Calculations on BiNaO8Se2 [#12] with r²SCAN yield a mean Bader charge (Na) of 0.91 e, a mean Bader charge (Bi) of 2.15 e, a mean Bader charge (Se) of 2.97 e and a mean Bader charge (O) of -1.13 e.
Calculations on IrRu [#187] with r²SCAN yield a mean Bader charge (Ru) of 0.20 e and a mean Bader charge (Ir) of -0.20 e.
With r²SCAN+U+rVV10, we obtain for NiFe2Cl8 [C2/m] a mean Bader charge (Ni) of 1.18 e, a mean Bader charge (Fe) of 1.60 e and a mean Bader charge (Cl) of -0.55 e.
Calculations on Hf3Pd5 [#123] with r²SCAN yield a mean Bader charge (Hf) of 1.75 e and a mean Bader charge (Pd) of -1.05 e.
With r²SCAN, we obtain for Ru6Ta5Zn [#65] a mean Bader charge (Ta) of 1.25 e, a mean Bader charge (Ru) of -1.09 e and a mean Bader charge (Zn) of 0.26 e.
With r²SCAN+U, we obtain for Sr2FeTaO6 [Fm-3m] a mean Bader charge (Sr) of 1.64 e, a mean Bader charge (Fe) of 1.97 e, a mean Bader charge (Ta) of 2.97 e and a mean Bader charge (O) of -1.37 e.
Calculations on Au3Hf2Pd3 [#155] with r²SCAN yield a mean Bader charge (Hf) of 1.88 e, a mean Bader charge (Pd) of -0.53 e and a mean Bader charge (Au) of -0.72 e.
Calculations on Sc6FeRu5 [Immm] with r²SCAN yield a mean Bader charge (Sc) of 1.47 e, a mean Bader charge (Fe) of -0.75 e and a mean Bader charge (Ru) of -1.61 e.
With r²SCAN, we obtain for NbW3 [#123] a mean Bader charge (Nb) of 0.80 e and a mean Bader charge (W) of -0.27 e.
Calculations on CuScS2 [P2/m] with r²SCAN yield a mean Bader charge (Cu) of 0.54 e, a mean Bader charge (Sc) of 1.84 e and a mean Bader charge (S) of -1.19 e.
With r²SCAN, we obtain for H7Li3Ru [#136] a mean Bader charge (Li) of 0.89 e, a mean Bader charge (Ru) of 0.24 e and a mean Bader charge (H) of -0.42 e.
With r²SCAN+rVV10, we obtain for S4TaTl3 [#217] a mean Bader charge (Tl) of 0.62 e, a mean Bader charge (Ta) of 2.04 e and a mean Bader charge (S) of -0.97 e.